Calculated properties

Compound & Symmetry & Functional & Energy of mixing from BSi2P and BGe2P in the I-42d structure [meV/atom] \\
\hline
B2SiGe3P2 & C2 & MS-PBEl & 0.568 \\